Computed values

Calculations on trigonal NiAgCu₂In₂ (P3m1, trigonal) with r²SCAN yield a formation energy per atom of 0.01 eV per atom.